DFT results

exchange reaction Rh(CH$_{2}$CHCH$_{2}$)$_{3}$(g) + AlH$_{3}$(g) → RhH(CH$_{2}$CHCH$_{2}$)$_{2}$(g) + AlH$_{2}$(CH$_{2}$CHCH$_{2}$)(g) by ωB97X-D3(BJ) -> newly formed Rh–H bond distance in product 1 1.52 Å, first-product Mayer bond order for the newly created Rh–H bond 0.86, q$_{Hirshfeld}$(Rh) in product 1 0.29 e, Al-C distance (new bond, second product) 2.01 Å, Al-C Mayer BO (bond formed, product 2) 1.56, Hirshfeld charge on Al in the second product 0.39 e
the gas-phase ligand exchange Rh(acac)(cod) + AlH3 → RhH(cod) + AlH2(acac), acac: acetylacetonate, cod: 1,5-cyclooctadiene by ωB97X-D3(BJ) -> newly formed Rh–H bond distance in product 1 1.59 Å, first-product Mayer bond order for the newly created Rh–H bond 0.89, q$_{Hirshfeld}$(Rh) in product 1 0.26 e, Al-O distance (new bond, second product) 1.84 Å, Al-O Mayer BO (bond formed, product 2) 1.38, Hirshfeld charge on Al in the second product 0.41 e
pre-reaction complex of the gas-phase silylation RhCl3 + SiH4 → Rh(SiH3)Cl2 + HCl, total electron spin 0 by ωB97X-D3(BJ) -> length of the shorter additional bond between the reactants (Rh-H) 1.54 Å, Mayer bond order of the shorter additional Rh-H bond between the two reactants 0.64, Rh–H bond length for the longer additional bond between the two reactants 1.84 Å, Mayer BO (Rh-H, longer additional reactant–reactant bond) 0.29, Hirshfeld charge of the first reactant fragment -0.38 e
reaction of RhH(CO)$_{4}$ with SiH$_{4}$ to form Rh(SiH$_{3}$)(CO)$_{4}$ and H$_{2}$ in the gas phase by ωB97X-D3(BJ) -> bond length r(Rh–H) (reactant 1, reacting bond) 1.58 Å, first-reactant Mayer bond order for the Rh–H bond that undergoes reaction 0.78, Rh Hirshfeld charge (first reactant) 0.16 e, length of the reacting H–Si bond in the second reactant 1.48 Å, MBO(H–Si) for the reacting bond in the second reactant 0.96
ligand-exchange pathway from RhCl(PF3)2 + AlH3 to RhH(PF3)2 + AlH2Cl in the gas phase by ωB97X-D3(BJ) -> newly formed Rh–H bond distance in product 1 1.63 Å, first-product Mayer bond order for the newly created Rh–H bond 0.71, q$_{Hirshfeld}$(Rh) in product 1 0.07 e, Al-Cl distance (new bond, second product) 2.10 Å, Al-Cl Mayer BO (bond formed, product 2) 1.18, Hirshfeld charge on Al in the second product 0.52 e
bimolecular gas-phase abstraction step OH + RhH(CO)$_{4}$ → H$_{2}$O + Rh(CO)$_{4}$ by ωB97X-D3(BJ) -> bond length r(Rh–H) (reactant 1, reacting bond) 1.58 Å, first-reactant Mayer bond order for the Rh–H bond that undergoes reaction 0.78, Rh Hirshfeld charge (first reactant) 0.16 e
gaseous RhH, name: rhodium monohydride by ωB97X-D3(BJ) -> R_Rh–H 1.564 Å
gaseous RhH(PF3)3, name: hydridotris(trifluorophosphine)rhodium by ωB97X-D3(BJ) -> R_Rh–H 1.617 Å, shortest center-to-ligand Rh-P distance 2.193 Å, center-to-ligand d$_{max}$(Rh–P) 2.198 Å, narrowest H–Rh–P angle 78 degrees, ∠(H–Rh–P)_max 178 degrees, θ$_{min}$(P–Rh–P) 100 degrees